First-principles data

Formula & Space group & Method & CIE L* & CIELAB a* (+ red, − green) & CIELAB b* & Chroma C* \\
\hline
Cu$_{3}$Au & Pmmn, no. 59 & DFT (r2SCAN) & 85 & -1 & 6 & 6 \\